First-principles data

- monoclinic sodium nickel technetium oxide Na2NiTcO4 (P2/m): r2SCAN+U cell volume per atom 11 Å3/atom
- ScAlSi (I41md): DFT (r2SCAN) cell volume per atom 18 Å3/atom
- Y2FeCrO6 (P21/c): r2SCAN+U cell volume per atom 11 Å3/atom
- triclinic K2CS3·2H2O (P1): DFT (r2SCAN) cell volume per atom 17 Å3/atom
- tetragonal potassium lutetium silver telluride KLuAgTe4 (P4/nmm): r2SCAN+rVV10 cell volume per atom 29 Å3/atom
- orthorhombic copper gold iodide CuAuI2 (Cmme): r2SCAN+D3 cell volume per atom 29 Å3/atom
- Ca5Sb2Te3Cl10 (P-3m1): r2SCAN+rVV10 cell volume per atom 29 Å3/atom
- NaAgLu2Te4 (R3m): hybrid DFT (HSE06) cell volume per atom 31 Å3/atom
- trigonal V3B4As2 (P-3m1): DFT (PBE) cell volume per atom 11 Å3/atom
- cubic nickel rhodium oxide Ni6RhO8 (Fm-3m): r2SCAN+U cell volume per atom 10 Å3/atom
- monoclinic potassium nickel cobalt chloride K2NiCoCl6 (P2_1/m): r2SCAN+U+rVV10 cell volume per atom 22 Å3/atom
- tetragonal strontium technetium silicide SrTcSi (P4/nmm): DFT (PBE) cell volume per atom 25 Å3/atom